Computed values

2,2,6,6-tetramethyl-3,5-heptanedione (enol) adsorbed on amorphous SiO2 with 4.1 Si-CH3 per nm², coverage 0.34 per nm², reacted: C12H23O2 (with CH3 from the surface, on Si) | HSE06-D3//r2SCAN+rVV10 (remark: not checked against measurements; one small patch, and a learned potential made the glass; other products may be lower) | reactive adsorption energy from the gas (negative if exothermic) -1.31 eV